Task: estimate the harmonic transition-state theory on r2SCAN+rVV10//rev-vdW-DF2 result for the reaction iPr-amd* → CH3CH(CH3)NC(CH2)NCH(CH3)CH3* + H* on Si-terminated NiSi2(111) (iPr-amd: N,N'-diisopropylacetamidinate) (remark: the same calculation in rev-vdW-DF2 missed its lab check on barriers).
Answer: log10 of the forward rate coefficient in s⁻¹ at 200 °C 5.3, log10 of the forward rate coefficient in s⁻¹ at 300 °C 6.6, log10 of the forward rate coefficient in s⁻¹ at 400 °C 7.5 and log10 k$_b$ (s⁻¹ per site, unit coverages) at 300 °C 3.9

Q: What does r2SCAN-D4//PBE0-D3(BJ) give for the gas-phase reaction BiH2(SiMe3) → BiH2 + SiMe3 (remark: not checked against measurements)?
A: The bond strength as the dissociation enthalpy at T = 298 K is 212.2 kJ mol⁻¹.

Q: What does r2SCAN+rVV10 give for the reaction Si-O + HF → Si-F + H-O of one molecule with one Si-O bond in amorphous Si$_{36}$F$_8$O$_{68}$ representing fluorosilicate glass (SiOF) with 7 at.% F (for cleavage of one 1.63 Å bond selected for a low transition-state energy, where the attacked Si has 4 O neighbors and the departing O has 2 Si neighbors, with an Si–O–Si angle of 132°) (remark: not checked against measurements; the glass is a bond-switching model)?
A: The relative energy ΔE of the reactant complex (free gas + empty glass = 0) is -0.50 eV.

Q: What does HSE06 on r2SCAN geometries give for a Ga atom (bonded to 5 O at 1.83 to 2.18 Å) in amorphous InGaZnO4 (cooled at 3 K/ps) (defect-free, quenched sample 5) (remark: such values missed their lab check; a learned potential made the glass)?
A: The gallium-71 quadrupolar coupling C_Q is 12.6 MHz.

Task: estimate the r2SCAN+rVV10 result for the reaction Ru(dmpd)2 → C14H21Ru* + H* (by C-H scission; Ru(dmpd)2 = bis(2,4-dimethylpentadienyl)ruthenium) at a full inhibitor layer of acetylacetone (enol) (bound by Hacac → C5H7O2* + ½ H2; 2.5 per nm²) on Ru(0001) (clean surface) (1.57 nm² of surface per supercell) (remark: an unconfirmed saddle; the inhibitors move aside, over an unknown barrier).
Answer: atoms-in-molecules (AIM) charge of the reacting C atom at the transition state -0.16 e and atoms-in-molecules (AIM) charge of the reacting H atom at the transition state -0.07 e

Q: What does RPBE//rev-vdW-DF2 give for the reaction MoOI* → MoI* + O* on Mo(321)?
A: The reaction barrier measured from the adsorbed reactant is 0.63 eV.

Q: What does LAK on r2SCAN geometries give for an O atom (bonded to 4 In; 2.07 Å from the defect) at interstitial H (charge -1; as a hydroxyl; nearest metals In at 2.4 Å, In at 2.5 Å, In at 2.8 Å, In at 2.9 Å and In at 2.9 Å) in amorphous In-Ga-Zn oxide (In:Ga:Zn = 4:1:1) (remark: such values missed their lab check; a learned potential made the glass; it may ionize in a larger cell; metals trap two of the electrons, and in HSE06 such forms are almost never as stable as charge +1; includes a lasting rearrangement of the glass)?
A: The NQCC C_Q for ¹⁷O is 2.68 MHz.

Task: estimate the PBE0-D3(BJ)/SMD//B3LYP-D4 with no outer waters result for the aqueous equilibrium [Cu(H2O)4]⁺ + C3H3NS ⇌ [Cu(C3H3NS)(H2O)3]⁺ + H2O (ligand, in any protonation state: thiazole) (remark: the same calculation in ωB97M-V/SMD missed its lab check; the method's mean absolute error on like measurements is 8.8 log units).
Answer: common logarithm of the equilibrium binding constant at 25 °C 3.8

Q: What does r2SCAN + transition-state theory with r2SCAN vibrations give for orthorhombic hafnium monosilicide (space group Pnma, No. 62) (0.2 at% Hf above stoichiometry) (remark: this method missed its lab check on diffusion in compounds; a lower path may exist)?
A: The Arrhenius activation energy of the a-axis mass-transport diffusion coefficient of complete formula units (not a tracer coefficient) at 300 °C is 3.78 eV, the log10 D$_a$ of whole formula units (D$_a$ in cm²/s, net transport along a, not tracer) at 100 °C is -53.5, the log10 D$_a$ of whole formula units (D$_a$ in cm²/s, net transport along a, not tracer) at 300 °C is -35.6, the log10 D$_a$ of whole formula units (D$_a$ in cm²/s, net transport along a, not tracer) at 400 °C is -30.7, the pre-exponential D$_0$ of the net-transport diffusivity of entire formula units in the a direction (not a tracer diffusivity) is 0.004 cm²/s and the V$_a$ of D$_f$.u. parallel to the a-axis (net-transport diffusivity of whole formula units, not tracer) is 0.98 atomic volumes.

Q: What does transition-state theory on PBE0-D3(BJ) give for the gas-phase reaction Ir(iPr-amd)(CO)2 + NH3 → Ir(NH2)(CO)2 + HiPr-amd (iPr-amd: N,N'-diisopropylacetamidinato) (remark: not checked against measurements; the saddle lies below the separated products; the barrier from the reactants' complex may be much higher)?
A: The log10 of the effective first-order rate constant in s⁻¹ for 100 Pa of coreactant at 200 °C is -5.5, the log10 of the effective first-order rate constant in s⁻¹ for 100 Pa of coreactant at 300 °C is -2.9 and the log10 of the effective first-order rate constant in s⁻¹ for 100 Pa of coreactant at 400 °C is -1.1.

Q: What does DFT (r2SCAN) give for a Ga atom (neighbours O at 1.85, 1.86, 1.89, 1.95 and 2.31 Å; nearest metal Ga at 2.96 Å; 2.68 Å from the defect) at interstitial H (charge 0; as unbonded H; nearest metals Ga at 2.4 Å, Ga at 2.4 Å, Ga at 2.5 Å, Ga at 2.7 Å and Ga at 3.0 Å) in Ga$_2$O$_3$ in the amorphous state (remark: a learned potential made the glass; this method's Ga and In couplings were 30 to 70% too small in two measured radicals; the isotropic part lacks core polarization; this form is never the stable one in HSE06)?
A: The Fermi contact term of the ⁶⁹Ga nucleus is -25.9 MHz, the smallest-magnitude principal value of the ⁶⁹Ga hyperfine tensor is -25.3 MHz, the ⁶⁹Ga hyperfine principal value (intermediate in magnitude) is -25.8 MHz and the principal ⁶⁹Ga hyperfine coupling constant of largest magnitude is -26.7 MHz.

Task: estimate the r2SCAN+rVV10 result for a C atom (bonded to 3 H and C; one of 2 alike) of intact adsorbed acetone on bare, unpassivated (100) TiN (areal coverage of 0.86 per square nanometer).
Answer: distance from C to its nearest bonded H neighbour 1.09 angstrom, length of the longest carbon–hydrogen bond 1.10 angstrom, d_C-C 1.52 angstrom and height relative to the topmost heavy atom of the surface before adsorption 2.9 angstrom

Task: estimate the r2SCAN with HSE06 band edges result for Pb on C's site in C (space group Fd-3m) (in the growth that favours it most, with chemical potentials relative to the elements of 0 eV for Pb and 0.12 eV for C) (remark: not converged with the cell's size; not checked against measurements).
Answer: formation energy in the +1 charge state with the Fermi level at the valence band maximum 17.00 eV, formation energy in the 0 charge state with the Fermi level at the valence band maximum 17.56 eV and formation energy with the Fermi level at midgap 17.56 eV

Task: estimate the detailed balance with unit sticking on r2SCAN+rVV10//rev-vdW-DF2 result for Al(CH3)ClF adsorbed on Al-terminated Al3Ti(110) (remark: the same calculation in rev-vdW-DF2 missed its lab check on binding energies).
Answer: desorption rate constant at 200 °C, log10(k/s⁻¹) -3.1, desorption rate constant at 300 °C, log10(k/s⁻¹) 0.5 and desorption rate constant at 400 °C, log10(k/s⁻¹) 2.9

Q: What does scalar-relativistic r2SCAN give for an isolated pair of neutral Sc and Pt atoms (lowest electronic state found, classical scattering by the repulsive part of the potential, Pt striking Sc at rest, by laboratory energy) (remark: not checked against measurements)?
A: The nuclear stopping cross section per target atom at a projectile energy of 534 eV is 669 eV Å², the nuclear stopping cross section per target atom at a projectile energy of 1602 eV is 1310 eV Å², the nuclear stopping cross section per target atom at a projectile energy of 5339 eV is 2490 eV Å² and the nuclear stopping cross section per target atom at a projectile energy of 16018 eV is 3990 eV Å².

Task: estimate the HSE06+rVV10 on r2SCAN+rVV10 geometries result for one Nb atom on an ideal, vacancy-free GaSe ML membrane (freestanding) (remark: not checked against measurements; the top is a crossing of two electronic states; the highest hop lies on one face, not in the crossing).
Answer: energy barrier for passing through the monolayer from its lowest-energy site 2.45 eV

Q: What does RPBE at r2SCAN's lattice give for Si on Hf's site next to interstitial N in monoclinic HfO2 (space group P21/c) (charge +3, C1 symmetry, local vibrational mode: the 2nd highest of 4) (remark: its lab check passed, but had no case like this)?
A: The harmonic vibrational frequency is 855 cm⁻¹.

Task: estimate the DFT (r2SCAN) result for an O atom (bonded to 1 In, 1 Ga and 1 Zn; 4.00 Å from the defect) at interstitial H (charge -1; as a hydroxyl; nearest metals Zn at 2.4 Å, Zn at 2.5 Å, In at 2.6 Å, In at 2.8 Å and In at 3.0 Å) in amorphous multicomponent oxide with In, Ga and Zn cations in a mole ratio of 2:1:1 (remark: not checked against measurements; a learned potential made the glass; metals trap two of the electrons, and in HSE06 such forms are almost never as stable as charge +1; without the cell's charged background, about 0.2 eV higher per unit of positive charge; with the core hole its sign may differ).
Answer: initial-state ΔBE(O 1s) vs. the O mean in the defect-free film 0.01 eV and O 1s BE shift (initial state only, same atom, defective minus pristine) -0.06 eV

Task: estimate the hybrid DFT (HSE06) result for an O atom (bonded to 3 Al at 1.77 to 2.01 Å; 4.1 Å from the defect's centre; 4.1 Å into the amorphous Al2O3 from the interface) at an O vacancy (charge +2; 5.2 Å into the amorphous Al2O3 from the interface) in a stack of non-crystalline Al$_2$O$_3$ layer over a non-crystalline InGa$_3$Zn$_2$O$_8$ underlayer (remark: one small model of the interface).
Answer: ground-state intrinsic atomic orbital (IAO) charge on the oxygen atom -0.88 e

Task: estimate the ωB97M-V//r2SCAN+rVV10 result for the reaction O-AlEt2* + H2O → O-AlEt(OH)* + C2H6 (co-reactant's ligand exchange; following O-H* + AlEt3 → O-AlEt2* + C2H6; the grafted Al is bonded to one O and one OH of the surface) on α-cristobalite SiO$_2$(101) surface with a single-silanol density of 4.9 nm⁻² (slab model with a 1.63 nm² lateral cell) (remark: r2SCAN+rVV10 missed its lab check on barriers).
Answer: transition-state energy relative to the adsorbed state 0.94 eV, transition-state energy relative to the separated reactants -0.01 eV and reverse reaction barrier relative to the adsorbed product state 1.32 eV

Q: What does rev-vdW-DF2//r2SCAN+rVV10 give for CO adsorbed on OH/H$_2$O-terminated GaN(0001), 3 OH and 1 H$_2$O per 4 top Ga atoms (intact molecule, surface coverage 0.95 nm^-2) (remark: not checked against measurements; the slab has an unscreened polarization field; the surface is metastable, as it has a lower form; at best metastable, as a reacted form is lower in r2SCAN+rVV10)?
A: The adsorption energy E$_{ads}$ (negative = exothermic) is -0.18 eV.

Q: What does DFT (LDA) give for Si-doped antipolar orthorhombic Pbca HfO$_2$ with 6.25% of the cation sites occupied by Si (ε$_{xx}$ = ε$_{yy}$ = 0% referred to the polar phase's (111) plane, this phase's own lowest-energy orientation, one SQS realization, Hf$_{30}$Si$_2$O$_{64}$) (remark: not checked against measurements)?
A: The pseudocubic lattice parameter, shortest axis is 4.944 angstrom, the intermediate pseudo-cubic cell parameter is 4.985 angstrom and the largest of the three pseudocubic cell lengths is 5.156 angstrom.

Q: What does r2SCAN+rVV10 give for the reaction La-O + H2O → La-OH + H-O of one molecule with one La-O bond in La$_2$Si$_2$O$_7$ in the amorphous state (single reaction site picked for a low TS: breaking bond 2.16 Å, first shell of attacked La 6 O, first shell of leaving O 3 La, angles to the bond at leaving atom 127° and 138°) (remark: a learned potential made the glass; other bonds change too)?
A: The zero-point correction ΔE$_{ZPE}$ for the intact molecule adjacent to the bond before reaction (vs. isolated molecule and pristine glass) is 0.12 eV.

Task: estimate the rev-vdW-DF2 result for the reaction CCHCC* → CCHC* + C* on Rh(211) (remark: not checked against measurements).
Answer: energy of reaction with all species adsorbed separately -0.58 eV